Computed values

tetragonal Sn4CdZnSr4O2S12 (space group P-4) by r²SCAN → single-crystal elastic constant C33 79.79 GPa, single-crystal elastic constant C44 16.67 GPa, isotropic Poisson ratio (VRH) 0.300, polycrystalline longitudinal sound velocity 4.262 km s⁻¹, polycrystalline shear wave velocity 2.277 km s⁻¹, ΘD (elastic) 257.1 K
orthorhombic intermetallic Pd5Bi (space group Cmme) by r²SCAN → cell parameter a 5.732 Å, unit-cell parameter b 7.895 Å, length of lattice vector c 8.686 Å, theoretical density 12.52 g/cm³, average nearest-neighbor distance 2.805 Å
trigonal magnesium niobium oxide Mg3Nb6O11 (space group P-3m1), ε_biax = -2.25% in the (0001) plane, all other strains zero by HSE06 → average nearest-neighbor distance 2.002 Å, shortest O–neighbor distance in the first coordination shell 1.929 Å, longest O bond length in the first coordination shell 2.178 Å
anatase (TiO2) by Buckingham (force field) → ΘD (elastic) 577.8 K [expt.: TiO2 (phase not stated): Debye temperature = 760 K (limit as T approaches 0 K)]